* K5HBr4 (R-3m): DFT (PBEsol) effective mass of electrons 0.40 m_0
* magnesium lead zinc sulfide Mg2PbZnS4 (P3m1): SCAN+rVV10 effective mass of electrons 0.77 m_0
* C14H8S2 (P21/c): DFT (r2SCAN) effective mass of electrons 2.18 m_0
* Ga2Se2S (Cm), using the Sb2Se2S cell parameters: rev-vdW-DF2 (remark: doubtful: the gap is so narrow that the bands may be inverted) effective mass of electrons 0.08 m_0
* cesium manganese bromide CsMnBr3 (P63/mmc), under biaxial strain of -1% in the (0001) plane: DFT (PBEsol) (remark: not the ground state) effective mass of electrons 1.31 m_0
* cubic CaSiO3 perovskite: hybrid DFT (HSE06) effective mass of electrons 0.37 m_0
* Fe2As2TeSe (P-1): MS-B86bl effective mass of electrons 1.72 m_0
* Li2GeCl4 (I4/mmm): BEEF-vdW effective mass of electrons 0.31 m_0
* HfZr2SrBa2O9 (P-3m1): hybrid DFT (HSE06) effective mass of electrons 0.48 m_0
* C2H5N11O2 (P-1), at 3 GPa: r²SCAN+D3(BJ)-ATM (remark: doubtful) effective mass of electrons 7.06 m_0
* RbTlAg2Te2 (P-3m1): TASK effective mass of electrons 0.13 m_0
* indium gallium aluminum phosphide In4Ga2AlP7 (R3m), +1% uniaxial deformation along [1-100], cell otherwise fixed: DFT (r2SCAN) effective mass of electrons 0.12 m_0
* BiS2 (C2/m), +1.6% uniaxial strain along [001], other dimensions held: rev-vdW-DF2 effective mass of electrons 0.39 m_0
* O2ClF (Cc): TASK (remark: doubtful) effective mass of electrons 4.88 m_0
* C4Cl3CoO4Sn (R3): rVV10 effective mass of electrons 2.55 m_0
* C5FeO5 (C2/c), under biaxial strain of +1.2% in the (100) plane: HSE06+D3 effective mass of electrons 2.80 m_0
* tetragonal BiOBr (P4/nmm), under biaxial strain of -3% in the (001) plane: DFT (LDA) effective mass of electrons 0.33 m_0
* ThOF2 (Pmmn): SCAN (remark: doubtful) effective mass of electrons 2.96 m_0
* C16H11N3 (P-1): HLE16 (remark: doubtful) effective mass of electrons 8.40 m_0
* K3TeO3F3 (R3), under biaxial strain of +1.5% in the (0001) plane: hybrid DFT (HSE06) effective mass of electrons 0.68 m_0
* C4H4O2 (P21): rVV10 effective mass of electrons 1.85 m_0
* Sc2Se2Te (Immm): SCAN+rVV10 effective mass of electrons 0.54 m_0
* PbGeSi4N8 (I-4): DFT (r2SCAN) effective mass of electrons 0.43 m_0
* CaZrN2O8 (P-3): LDA+U (remark: doubtful) effective mass of electrons 4.73 m_0
* H4SnNBr3 (R3): DFT (r2SCAN) effective mass of electrons 0.54 m_0
* yttrium niobium oxide Y3NbO7 (Cmcm), under biaxial strain of +1.6% in the (001) plane: DFT (r2SCAN) (remark: doubtful) effective mass of electrons 1.54 m_0
* PbTaNbV2O11 (R3m), -1% biaxial strain in the (0001) plane: DFT (PBEsol) effective mass of electrons 0.86 m_0
* Cs-Mg-Cd-Bi compound CsMg3CdBi3 (Pmm2): DFT (PBEsol) effective mass of electrons 0.06 m_0
* RaAs2O6 (P-31m), uniaxial [1-100] strain of +2.4%: DFT (r2SCAN) effective mass of electrons 0.41 m_0
* TaScN2O (Fmmm): SCAN (remark: doubtful) effective mass of electrons 0.93 m_0
* Hg2Mg5S7 (I-4m2): DFT (PBEsol) effective mass of electrons 0.25 m_0
* HgCd3S2Te2 (Pmm2): LMBJ effective mass of electrons 0.16 m_0